* unsupported (011) nanosheet comprising 3 cationic layers of orthorhombic Pca21-HfO2, polar axis c, bare, faces named by its polarization as cut: r²SCAN+rVV10 (remark: not checked against measurements; the film left that phase as it relaxed, and what it became depends on the search) mean d(M–O_2c) at the P⁺ surface 2.01 Å, mean Bader charge of 2-coordinate oxygen at the positively polarised face -1.30 e, mean d(M–O_3c) at the P⁺ surface 2.13 Å, mean Bader charge of 3-coordinate oxygen at the positively polarised face -1.30 e